Formula, Space group, Case, experiment, Functional, Calculated largest E_g near the Fermi energy [eV], Calculated E_gap (HOMO-LUMO) [eV]
Ag2Al2S3Te, C2, "Se substituting for S (site 2 of 2), 16.7% Se", -, DD-r2SCANH, 3.008, 3.008
InGa3As4, Pm, "Hg substitutional on Ga (site 1 of 3), sublattice concentration 1/12", "In0.25Ga0.75As (alloy, F-43m): band gap = 1.18 eV (film, strained on GaAs, optical measurement)", HSE06, 0.622, 0.000
BeCdSe2, I-42d, "Ga substituting for Be, 1 in 8", -, MVS, 2.653, 0.000
hexagonal YGaO3, P63cm, -, -, N12-SX, 5.010, 5.010